First-principles data

| Formula | Symmetry | System | Theory | Theoretical min. direct gap [eV] |
|---|---|---|---|---|
| Cs2SnI6 | Fm-3m | (111) surface, 20.0 Å film | HSE06+D3(BJ) | 0.934 |
| N2 Sc1 Y1 (110) surface | #123 | 4.7 Å thick layer | LDA | 0.318 |